Neutral V<sub>Ti</sub> (site 3 of 3) in AlRuTi<sub>6</sub>C<sub>4</sub> in P-6m2 (48-atom supercell, elemental reference states) was studied in SOGGA11 (remark: doubtful: it includes the strain energy of another functional's geometry), where its energy of formation equals 8.06 eV.
Neutral V<sub>Sc</sub> in a sheet of ScSeCl (36-atom supercell, elemental reference states) was studied in HSE06 hybrid DFT (remark: doubtful: it includes the strain energy of another functional's geometry), where its energy of formation equals 7.84 eV.